With r²SCAN+rVV10, we obtain for the etch step (*O)2SiF2 + HF(g) + H2O(g) → (*O)SiF3 + *OH + H2O(g) (HF breaking the Si-O back bond, with H2O as the proton's relay; once the site has reacted with 1 HF) on α-quartz SiO2(10-10) with 7.6 vicinal silanols per 100 Å² (1.31 nm² cell) a new Si-F bond length in the product of 1.59 Å and a new O-H bond length in the product of 0.98 Å.
With r²SCAN+rVV10, we obtain for the etch step (*Si)3SiBr + F(g) → Si-F-Si, with the radical bridging the two atoms whose bond has parted (F• breaking the Si-Si back bond) on Si(111) covered by 1 ML Br (one per top Si atom) (1.15 nm² cell) (remark: its electronic state is in doubt) a new Si–F bond length in the product of 1.72 Å.